Task: estimate the HSE result for Ni on Si's site in diamond cubic Si (space group Fd-3m) (charge +1, spin 1/2, about C3v symmetry, nucleus: Si with 1 Ni at 2.29 Å and 3 Si at 2.35 to 2.39 Å, 2.29 Å from the atom with the most spin, mean of 3 alike) (remark: sensitive to the k-mesh).
Answer: Voronoi spin population of the atom 0.029 electrons, spin-up minus spin-down s occupation in the atom's PAW sphere 0.001 electrons, Np↑ − Np↓ in the atom's PAW sphere 0.005 electrons and integrated d spin density inside the atomic PAW sphere 0.003 electrons